Calculated properties

GGA-PBEsol predicts that InTi4NiSe8 (F-43m) has a density of 5.637 g/cm³, a mean distance to the nearest neighbour of 2.438 Å, a lattice constant a of 10.55 Å and a mean distance from the Ti site to its 6 nearest neighbours of 2.589 Å.
HSE gives Ca6Cd2N (Fm-3m, cubic) ((111) plane strained biaxially by -1%) a theoretical band gap of 0.0 eV.
HSE12s+SOC predicts that Ir4Al5 (P-1, triclinic) has a theoretical band gap of 0.0 eV.
GGA-PBEsol predicts that Hf6Zn4CdSi (Cmmm, orthorhombic) has a density of states within about 0.4 eV of the Fermi level of 0.699 states/eV per atom, a shear modulus (Hill average) of 44.29 GPa, a Young's modulus (Hill average) of 118.3 GPa, a Poisson's ratio (Hill average) of 0.336, a longitudinal speed of sound in a polycrystal of 3.942 km/s and a transverse speed of sound in a polycrystal of 1.959 km/s.
GGA-PBEsol gives Ti3MoPb2 (Cmmm, orthorhombic) a volume of 18 Å³ per atom.
GW (G0W0@r²SCAN) predicts that AlAsSSe3 (P1) (+0.8% uniaxial strain along [010]) has a theoretical smallest direct gap of 2.644 eV.
HSE gives Ni2AgPb (P4/mmm) (remark: doubtful: it includes the strain energy of another functional's geometry) an energy relative to the I4/mmm structure of 42.65 meV/atom.
r²SCAN gives HfMn2Ni9 (P4/mmm, tetragonal) a magnetic moment of 0.9 μB per atom.
MACE-MPA-0 (machine-learned potential) gives Rb2KAg3Bi2 (R-3m, rhombohedral) a formation energy of -0.3 eV per atom.
r²SCAN+rVV10 gives MgTiFe4 (F-43m) (remark: doubtful) a magnetic moment of 1.2 μB per atom.
mBEEF gives CsGeO6Cl (P312, trigonal) (+1.6% axial strain in the [11-20] direction) an electron effective mass of 0.74 electron masses.
PET-MAD-S 1.6 (machine-learned potential) gives Cs2MgSnS4 (I-42m, tetragonal) a lowest optical phonon at the zone centre (negative if imaginary) of 43.79 cm⁻¹.
r²SCAN gives Sc6S2OSe6 (Imm2) a formation energy of -1.9 eV per atom.
SOGGA gives CuTa2Sb3 (P-4m2, tetragonal) a lowest optical phonon at the zone centre (negative if imaginary) of 86.99 cm⁻¹.
r²SCAN predicts that CuCo3Al2 (P4/mmm, tetragonal) (remark: doubtful: it relaxed to a cell whose proportions differ from the given one's by over 8%) has a density of states within about 0.2 eV of the Fermi level of 0.367 states/eV per atom, a spin polarisation near the Fermi level of -8.96 %, a shear modulus (Hill average) of 95.00 GPa, a Young's modulus (Hill average) of 238.5 GPa, an elastic constant C11 of 287.4 GPa and an elastic constant C12 of 88.64 GPa.
PET-OMat-S (machine-learned potential) gives Ag2Fe3Ge (R-3m, rhombohedral) (remark: not the ground state; without LO-TO splitting) a highest zone-center phonon of 326 cm⁻¹.
HSE predicts that Mg5ZnS4Te2 (P3m1) has a theoretical band gap of 1.7 eV.
LDA gives rhombohedral aluminum carbide an electron effective mass of 0.35 electron masses.
SCAN gives SnGe12Si3 (Pm, monoclinic) (remark: doubtful: it includes the strain energy of another functional's geometry) a formation energy of 0.0 eV per atom.
evGW0@PBEsol gives arsenic trichloride (AsCl3) (R-3, rhombohedral) (under 8 GPa) a theoretical smallest direct gap of 4.872 eV.
GGA-PBEsol gives Mn5B2Si (I4/mcm) a density of states within about 0.4 eV of the Fermi level of 0.918 states/eV per atom, a spin polarisation near the Fermi level of 14.73 % and a largest spin moment on one atom of 1.337 μB.
r²SCAN predicts that Mg2Cd3S3Se2 (Imm2, orthorhombic) (-0.5% axial strain in the [001] direction) has a volume of 26 Å³ per atom.
mBEEF gives Ge7S2Se2Te3 (R-3m, rhombohedral) a theoretical smallest direct gap of 0.343 eV.
GGA-PBEsol predicts that ScIrRu2 (P4/mmm, tetragonal) has a formation energy of -0.2 eV per atom.